[DFT-PBEsol] ordered Mg0.5Cd0.5Te (space group No. 122) (remark: without LO-TO splitting): highest zone-center phonon frequency = 256 cm-1
[DFT-HSE06] Al2ZnSiN4 (space group No. 6) (remark: without LO-TO splitting): highest zone-center phonon frequency = 967 cm-1
[DFT-r2SCAN] CdNa2SiSe2Te2 (space group No. 5) (remark: without LO-TO splitting): highest zone-center phonon frequency = 435 cm-1
[PET-OMat-S+D3(BJ) (machine-learned potential)] Ga3B2As5 (space group No. 44) (remark: without LO-TO splitting): highest zone-center phonon frequency = 604 cm-1
[DFT-PBEsol] In3Cd2NaBa6 (space group No. 71) (remark: without LO-TO splitting): highest zone-center phonon frequency = 128 cm-1
[DFT-r2SCAN] HgCd5Se6 (space group No. 157) (remark: without LO-TO splitting): highest zone-center phonon frequency = 190 cm-1
[DFT-PBEsol] manganese aluminum (space group No. 123) (remark: without LO-TO splitting): highest zone-center phonon frequency = 350 cm-1
[PET-OMAD-S (machine-learned potential)] L12 Ru3Nb, +2% uniaxial strain along [001], other dimensions held (remark: without LO-TO splitting): highest zone-center phonon frequency = 204 cm-1
[DFT-PBEsol] lanthanum lutetium oxide (space group No. 62), -1% uniaxial strain along [100] (remark: without LO-TO splitting): highest zone-center phonon frequency = 631 cm-1
[DFT-HSE06] CaB2HfO6 (space group No. 167) (remark: without LO-TO splitting): highest zone-center phonon frequency = 1273 cm-1
[PET-OMat-S (machine-learned potential)] HgZn2AgMg2 (space group No. 12), +2.25% biaxial strain in the (001) plane, other dimensions held (remark: without LO-TO splitting): highest zone-center phonon frequency = 219 cm-1
[DFT-PBEsol] Ni2Ge (space group P63/mmc) (remark: without LO-TO splitting): highest zone-center phonon frequency = 299 cm-1